Computed values

Calculations on F6 Y1 Zr1 in Fm-3m, no. 225 (+1.5% [110] uniaxial strain, lateral dimensions fixed) with DFT (r2SCAN) (remark: without LO-TO splitting) yield a highest-frequency Γ mode without LO–TO splitting of 518 1/cm.

Calculations on Pt2 Se6 Ti1 in P-3m1, no. 164 (at p = 8 GPa) with rVV10 (remark: without LO-TO splitting) yield a highest-frequency Γ mode without LO–TO splitting of 295 1/cm.

Calculations on Ac1 N4 V1 Zn2 in I-42m, no. 121 (+2% strain applied along the [001] axis) with DFT (PBEsol) (remark: without LO-TO splitting) yield a highest-frequency Γ mode without LO–TO splitting of 780 1/cm.

With DFT (r2SCAN), we obtain for Ge1 N4 Y2 Zn1 in I-4, no. 82 (remark: without LO-TO splitting) a highest-frequency Γ mode without LO–TO splitting of 679 1/cm.